{"compound": "a-InGaZnO₄ at a low density of 5.53 g/cm³", "system": "Zn atom (bonded to 4 O; 3.61 Å from the defect) at an O vacancy (charge +2; the missing O was bonded to 2 In and 1 Ga; nearest metals In at 2.1 Å, In at 2.5 Å, Ga at 2.6 Å, Ga at 3.2 Å and Zn at 3.6 Å)", "method": "HSE06 on r2SCAN geometries", "remark": "such values missed their lab check; a learned potential made the glass; includes a lasting rearrangement of the glass", "zinc-67 quadrupolar coupling C_Q [MHz]": -13.5}
{"compound": "amorphous mixed oxide of indium, gallium and zinc in the atomic proportions 1:3:2", "system": "Zn atom (bonded to 4 O; 3.06 Å from the defect) at interstitial H (charge +1; as a hydroxyl; nearest metals Zn at 2.4 Å, Ga at 2.4 Å, In at 2.7 Å, Zn at 3.1 Å and In at 3.1 Å)", "method": "r2SCAN", "remark": "such values missed their lab check; a learned potential made the glass", "zinc-67 quadrupolar coupling C_Q [MHz]": -13.4, "asymmetry parameter η of the electric field gradient tensor": 0.72}
{"compound": "amorphous mixed oxide of indium, gallium and zinc in the atomic proportions 1:1:2", "system": "Zn atom (bonded to 4 O; 3.21 Å from the defect) at an O vacancy holding two H (charge +2; as one H on metal and a hydroxyl; the missing O was bonded to 3 In and 1 Zn; nearest metals Zn at 1.9 Å, In at 2.0 Å, In at 2.3 Å, In at 2.9 Å and Zn at 3.7 Å)", "method": "LAK on r2SCAN geometries", "remark": "such values missed their lab check; a learned potential made the glass; the sign means little, as η is near 1", "zinc-67 quadrupolar coupling C_Q [MHz]": 11.4}
{"compound": "amorphous Ga-Zn mixed oxide with a molar Ga-to-Zn ratio of 5:1", "system": "Zn atom (bonded to 4 O; 3.66 Å from the defect) at an O vacancy holding two H (charge 0; as two H on metals; the missing O was bonded to 3 Ga; nearest metals Ga at 1.6 Å, Ga at 2.0 Å, Ga at 2.1 Å, Ga at 3.5 Å and Ga at 3.5 Å)", "method": "HSE06 on r2SCAN geometries", "remark": "such values missed their lab check; a learned potential made the glass", "zinc-67 quadrupolar coupling C_Q [MHz]": -29.5}
{"compound": "amorphous mixed oxide of indium, gallium and zinc in the atomic proportions 2:1:3", "system": "Zn atom (bonded to 4 O at 1.96 to 2.08 Å), melt-quench model no. 1, without defects", "method": "r2SCAN with semicore states", "remark": "such values missed their lab check; a learned potential made the glass; the sign means little, as η is near 1", "zinc-67 quadrupolar coupling C_Q [MHz]": 19.1}
{"compound": "amorphous mixed oxide of indium, gallium and zinc in the atomic proportions 1:1:4", "system": "Zn atom (bonded to 4 O at 1.90 to 2.03 Å) (the lower in coupling of 2 such), melt-quench model no. 3, without defects", "method": "HSE06 on r2SCAN geometries", "remark": "such values missed their lab check; a learned potential made the glass; the sign means little, as η is near 1", "zinc-67 quadrupolar coupling C_Q [MHz]": -20.7}
{"compound": "amorphous mixed oxide of indium, gallium and zinc in the atomic proportions 2:1:1", "system": "Zn atom (bonded to 4 O; 3.83 Å from the defect) at an O vacancy (charge 0; the missing O was bonded to 2 In and 1 Ga; nearest metals Ga at 1.6 Å, In at 1.7 Å, In at 2.2 Å, Zn at 3.8 Å and In at 3.9 Å)", "method": "r2SCAN", "remark": "such values missed their lab check; a learned potential made the glass", "zinc-67 quadrupolar coupling C_Q [MHz]": -16.6, "asymmetry parameter η of the electric field gradient tensor": 0.33}
{"compound": "amorphous mixed oxide of indium, gallium and zinc in the atomic proportions 1:3:6", "system": "Zn atom (bonded to 4 O; 3.75 Å from the defect) at an O vacancy holding two H (charge +2; as one H on metal and a hydroxyl; the missing O was bonded to 1 Ga and 3 Zn; nearest metals Ga at 1.7 Å, Zn at 2.0 Å, Zn at 2.1 Å, Zn at 2.4 Å and Ga at 3.3 Å)", "method": "LAK on r2SCAN geometries", "remark": "such values missed their lab check; a learned potential made the glass; includes a lasting rearrangement of the glass", "zinc-67 quadrupolar coupling C_Q [MHz]": 26.1}
{"compound": "amorphous In-Ga-Zn oxide (In:Ga:Zn = 2:1:2)", "system": "Zn atom (with a share of the trapped electrons; neighbours O at 2.01, 2.14 and 2.16 Å; nearest metal In at 2.66 Å; 2.72 Å from the defect) at interstitial H (charge -1; as a hydroxyl; nearest metals Zn at 2.5 Å, In at 2.6 Å, Ga at 2.6 Å, Zn at 2.6 Å and Zn at 2.7 Å)", "method": "HSE06 on r2SCAN geometries", "remark": "such values missed their lab check; a learned potential made the glass; it may ionize in a larger cell; metals trap two of the electrons, and in HSE06 such forms are almost never as stable as charge +1", "zinc-67 quadrupolar coupling C_Q [MHz]": -12.2, "asymmetry parameter η of the electric field gradient tensor": 0.52}
{"compound": "amorphous In-Zn oxide (In:Zn = 1:3)", "system": "Zn atom (bonded to 4 O at 1.91 to 2.06 Å) (the higher in coupling of 2 such), defect-free, quenched sample 4", "method": "HSE06 on r2SCAN geometries", "remark": "such values missed their lab check; a learned potential made the glass", "zinc-67 quadrupolar coupling C_Q [MHz]": 18.6}
{"compound": "amorphous mixed oxide of indium, gallium and zinc in the atomic proportions 3:1:1", "system": "Zn atom (bonded to 4 O; 2.66 Å from the defect) at interstitial H (charge -1; as a hydroxyl; nearest metals In at 2.5 Å, Zn at 2.7 Å, In at 2.7 Å, In at 2.8 Å and Zn at 3.1 Å)", "method": "LAK on r2SCAN geometries", "remark": "such values missed their lab check; a learned potential made the glass; it may ionize in a larger cell; metals trap two of the electrons, and in HSE06 such forms are almost never as stable as charge +1", "zinc-67 quadrupolar coupling C_Q [MHz]": 22.1}
{"compound": "amorphous mixed oxide of indium, gallium and zinc in the atomic proportions 4:2:3", "system": "Zn atom (bonded to 4 O at 1.96 to 2.03 Å), melt-quench model no. 5, without defects", "method": "r2SCAN", "remark": "such values missed their lab check; a learned potential made the glass", "zinc-67 quadrupolar coupling C_Q [MHz]": -12.9, "asymmetry parameter η of the electric field gradient tensor": 0.65}
{"compound": "amorphous In-Zn mixed oxide with a molar In-to-Zn ratio of 1:1", "system": "Zn atom (bonded to 4 O at 1.92 to 2.10 Å), melt-quench model no. 1, without defects", "method": "r2SCAN", "remark": "such values missed their lab check; a learned potential made the glass", "zinc-67 quadrupolar coupling C_Q [MHz]": -19.9, "asymmetry parameter η of the electric field gradient tensor": 0.47}
{"compound": "amorphous mixed oxide of indium, gallium and zinc in the atomic proportions 1:2:1", "system": "Zn atom (bonded to 4 O; 3.83 Å from the defect) at an O vacancy holding one H (charge -1; as H on metal; the missing O was bonded to 3 Ga; nearest metals In at 1.6 Å, Zn at 1.7 Å, In at 2.6 Å, Ga at 2.7 Å and Zn at 3.9 Å)", "method": "r2SCAN", "remark": "such values missed their lab check; a learned potential made the glass; metals trap two of the electrons, and in HSE06 such forms are almost never as stable as charge +1", "zinc-67 quadrupolar coupling C_Q [MHz]": -27.2, "asymmetry parameter η of the electric field gradient tensor": 0.39}
{"compound": "amorphous In-Zn mixed oxide with a molar In-to-Zn ratio of 1:5", "system": "Zn atom (bonded to 4 O; 3.98 Å from the defect) at an O vacancy holding one H (charge -1; as H on metal; the missing O was bonded to 1 In and 3 Zn; nearest metals Zn at 1.8 Å, Zn at 2.2 Å, In at 2.3 Å, Zn at 2.5 Å and Zn at 3.1 Å)", "method": "HSE06 on r2SCAN geometries", "remark": "such values missed their lab check; a learned potential made the glass; it may ionize in a larger cell; metals trap two of the electrons, and in HSE06 such forms are almost never as stable as charge +1; the sign means little, as η is near 1", "zinc-67 quadrupolar coupling C_Q [MHz]": -36.2}
{"compound": "amorphous mixed oxide of indium, gallium and zinc in the atomic proportions 5:1:6", "system": "Zn atom (bonded to 5 O at 2.02 to 2.24 Å), melt-quench model no. 2, without defects", "method": "HSE06 on r2SCAN geometries", "remark": "such values missed their lab check; a learned potential made the glass", "zinc-67 quadrupolar coupling C_Q [MHz]": 17.2}
{"compound": "amorphous mixed oxide of indium, gallium and zinc in the atomic proportions 3:1:2", "system": "Zn atom (bonded to 4 O at 1.92 to 2.00 Å), melt-quench model no. 4, without defects", "method": "r2SCAN with semicore states", "remark": "such values missed their lab check; a learned potential made the glass", "zinc-67 quadrupolar coupling C_Q [MHz]": 13.4}
{"compound": "amorphous mixed oxide of indium, gallium and zinc in the atomic proportions 10:1:1", "system": "Zn atom (bonded to 4 O; 2.74 Å from the defect) at an O vacancy (charge +2; the missing O was bonded to 3 In and 1 Zn; nearest metals In at 2.5 Å, In at 2.5 Å, In at 2.6 Å, Zn at 2.7 Å and In at 3.3 Å)", "method": "LAK on r2SCAN geometries", "remark": "such values missed their lab check; a learned potential made the glass", "zinc-67 quadrupolar coupling C_Q [MHz]": 30.2}
{"compound": "amorphous Ga-Zn mixed oxide with a molar Ga-to-Zn ratio of 1:1", "system": "Zn atom (bonded to 4 O at 1.97 to 2.03 Å), melt-quench model no. 2, without defects", "method": "LAK on r2SCAN geometries", "remark": "such values missed their lab check; a learned potential made the glass", "zinc-67 quadrupolar coupling C_Q [MHz]": 11.0}
{"compound": "amorphous Ga-Zn mixed oxide with a molar Ga-to-Zn ratio of 1:2", "system": "Zn atom (bonded to 4 O; 3.15 Å from the defect) at interstitial H (charge +1; as a hydroxyl; nearest metals Zn at 2.5 Å, Zn at 2.5 Å, Zn at 2.7 Å, Zn at 2.9 Å and Zn at 3.2 Å)", "method": "HSE06 on r2SCAN geometries", "remark": "such values missed their lab check; a learned potential made the glass; includes a lasting rearrangement of the glass", "zinc-67 quadrupolar coupling C_Q [MHz]": -13.5}